First-principles data

We ran r²SCAN on CdMo6S8 in R-3 and found that its plasma frequency is 1.74 eV, its rms Fermi velocity is 1.86 ×10⁵ m/s, its resistivity times mean free path is 32.2 ×10⁻¹⁶ Ω m², its lowest plasma frequency is 1.66 eV, its highest plasma frequency is 1.88 eV and its resistivity times mean free path along best axis is 28.3 ×10⁻¹⁶ Ω m². We ran r2SCAN+rVV10 on La₅Si₅I₃ in C2/m and found that its plasma frequency is 1.47 eV, its rms Fermi velocity is 2.58 ×10⁵ m/s, its resistivity times mean free path is 68.7 ×10⁻¹⁶ Ω m², its lowest plasma frequency is 0.51 eV, its highest plasma frequency is 2.15 eV and its resistivity times mean free path along best axis is 34.9 ×10⁻¹⁶ Ω m². When Ag₂Au₄Ga in Cmmm is calculated with r²SCAN, the plasma frequency is 5.92 eV, the rms Fermi velocity is 9.47 ×10⁵ m/s, the resistivity times mean free path is 14.1 ×10⁻¹⁶ Ω m², the lowest plasma frequency is 4.84 eV, the highest plasma frequency is 6.84 eV and the resistivity times mean free path along best axis is 10.7 ×10⁻¹⁶ Ω m². We ran r²SCAN on Ru₂AlSn in P4/mmm and found that its plasma frequency is 5.89 eV, its rms Fermi velocity is 7.93 ×10⁵ m/s, its resistivity times mean free path is 12.1 ×10⁻¹⁶ Ω m², its lowest plasma frequency is 5.86 eV, its highest plasma frequency is 5.94 eV and its resistivity times mean free path along best axis is 11.3 ×10⁻¹⁶ Ω m². We ran r²SCAN on TiPd₁₂Au₃ in P4/mmm and found that its plasma frequency is 4.20 eV, its rms Fermi velocity is 3.31 ×10⁵ m/s, its resistivity times mean free path is 11.6 ×10⁻¹⁶ Ω m², its lowest plasma frequency is 3.75 eV, its highest plasma frequency is 4.41 eV and its resistivity times mean free path along best axis is 10.8 ×10⁻¹⁶ Ω m². When ScMgPdIn in F4̄3m is calculated with r²SCAN, the plasma frequency is 2.46 eV, the rms Fermi velocity is 3.77 ×10⁵ m/s and the resistivity times mean free path is 32.0 ×10⁻¹⁶ Ω m². We ran r²SCAN on WNi6Zn in P4/mmm and found that its plasma frequency is 2.19 eV, its rms Fermi velocity is 3.96 ×10⁵ m/s, its resistivity times mean free path is 45.4 ×10⁻¹⁶ Ω m², its lowest plasma frequency is 2.11 eV, its highest plasma frequency is 2.23 eV and its resistivity times mean free path along best axis is 44.7 ×10⁻¹⁶ Ω m². We ran r²SCAN on La₂TaIr₃ in R3̄m and found that its plasma frequency is 4.84 eV, its rms Fermi velocity is 5.78 ×10⁵ m/s, its resistivity times mean free path is 12.6 ×10⁻¹⁶ Ω m², its lowest plasma frequency is 4.65 eV, its highest plasma frequency is 5.19 eV and its resistivity times mean free path along best axis is 11.3 ×10⁻¹⁶ Ω m². We ran r²SCAN on YMn₂Al in Pmc2₁ and found that its plasma frequency is 1.38 eV, its rms Fermi velocity is 2.24 ×10⁵ m/s, its resistivity times mean free path is 61.0 ×10⁻¹⁶ Ω m², its lowest plasma frequency is 0.58 eV, its highest plasma frequency is 1.72 eV and its resistivity times mean free path along best axis is 39.2 ×10⁻¹⁶ Ω m². We ran r²SCAN on Sc₂FeCuC in P4/mmm and found that its plasma frequency is 2.91 eV, its rms Fermi velocity is 3.82 ×10⁵ m/s, its resistivity times mean free path is 23.8 ×10⁻¹⁶ Ω m², its lowest plasma frequency is 2.77 eV, its highest plasma frequency is 3.16 eV and its resistivity times mean free path along best axis is 20.9 ×10⁻¹⁶ Ω m². When ZrIr₅P in P4/mmm is calculated with r²SCAN, the plasma frequency is 4.93 eV, the rms Fermi velocity is 5.73 ×10⁵ m/s, the resistivity times mean free path is 12.7 ×10⁻¹⁶ Ω m², the lowest plasma frequency is 4.48 eV, the highest plasma frequency is 5.13 eV and the resistivity times mean free path along best axis is 12.2 ×10⁻¹⁶ Ω m². When La₅Mg₄Ag in P4/mmm is calculated with r²SCAN, the plasma frequency is 3.19 eV, the rms Fermi velocity is 3.89 ×10⁵ m/s, the resistivity times mean free path is 21.5 ×10⁻¹⁶ Ω m², the lowest plasma frequency is 3.16 eV, the highest plasma frequency is 3.24 eV and the resistivity times mean free path along best axis is 20.2 ×10⁻¹⁶ Ω m².